With EV93, we obtain for K3RbPd2H4 (space group Amm2, no. 38) an average high-frequency dielectric constant of 4.750 and a long-wavelength index of refraction (isotropic average) of 2.179.
Calculations on wurtzite ZnO (space group P6_3mc, no. 186) with DFT (PBEsol) yield a lowest optical phonon frequency at Γ (imaginary shown as negative) of 88.53 cm-1, an isotropic average of the lattice thermal conductivity tensor at 300 K of 45.43 W m⁻¹ K⁻¹, a lattice thermal conductivity κ_⊥ (normal to c) at 300 K of 43.13 W m⁻¹ K⁻¹, a κ_ph ∥ c at 300 K of 50.03 W m⁻¹ K⁻¹ and an isotopically pure lattice thermal conductivity κ_pure at 300 K, averaged over x, y and z of 50.19 W m⁻¹ K⁻¹. Experiment gives it a thermal conductivity of 0.6 W/(cm K), a thermal conductivity of 60 W/(m K) (wurtzite, in the basal plane) and a thermal conductivity of 54 W/(m K) (single crystal, along c, 300 K).
With r2SCAN meta-GGA, we obtain for MgV2S6 (space group C2/m, no. 12) (under biaxial strain of -3% in the (001) plane) a first-shell S bond distance (max.) of 2.750 angstrom and a strain perpendicular to the (001) plane of 2.634 %.
With DFT (PBEsol), we obtain for Zr2HfC2N (space group P-3m1) a ΔE_f of -1.33 eV per atom.
Calculations on WPd2In (space group P4/mmm, no. 123) with DFT (PBEsol) (remark: doubtful) yield an intrinsic resistivity at 300 K of 16.1 μΩ-cm.
With N12, we obtain for KYRuH6 (space group F-43m, no. 216) a compression modulus of 64 GPa.
Calculations on CsTlI2 (space group R3m) with DFT (PBEsol) (remark: doubtful: two programs disagree under PBEsol) yield a harmonic mean of the directional hole effective masses of 1.515 m_e.
With PET-OMat-S (machine-learned potential), we obtain for Al2CO (space group P-4m2) a C44 of 141.1 GPa, a Poisson's ratio (Hill) of 0.222, an aggregate compressional wave velocity V_P of 9.758 km s⁻¹, a polycrystalline shear wave velocity of 5.831 km s⁻¹ and an elastic Debye temperature θ_D of 855.9 K.
With LAK, we obtain for AlSnO3 (space group P-31m, no. 162) a harmonic mean of the directional hole effective masses of 0.573 m_e.
Calculations on CdHgZn2Te4 (space group P-42m, no. 111) with vdW-DF2 yield a ΔE_f of -0.35 eV per atom.
Calculations on Sc2AuIn (space group P4/mmm) (at 2 GPa) with BLYP yield a DOS within ~0.2 eV of E_F of 0.827 states/eV per atom.
With PET-OMat-S (machine-learned potential), we obtain for Ta3NbV2C6 (space group P4mm, no. 99) a lowest optical phonon frequency at Γ (imaginary shown as negative) of 85.94 cm-1.
Calculations on Cr2AlB (space group P63/mmc) (+0.8% uniaxial strain along [11-20]) with r2SCAN meta-GGA yield a computed energy band gap of 0.00 eV.
Calculations on MgRh2CuB (space group P4/mmm) (on the lattice of MgRh2PtB) with DFT (PBEsol) yield a computed energy band gap of 0.00 eV.
With HSE06 hybrid DFT, we obtain for TiRhAl (space group P6_3/mmc, no. 194) a DOS within ~0.2 eV of E_F of 0.494 states/eV per atom.
Calculations on BaSr3S4 (space group Cmmm, no. 65) with r2SCAN meta-GGA yield a volume of 29.0 Å3/atom.